DFT results

With r2SCAN+rVV10, we obtain for the potassium protactinium arsenide KPaAs2 in R-3m, No. 166 (elements: K and Pa) an energy cost of the most favourable interchange of one potassium atom and one protactinium atom of 3.49 eV.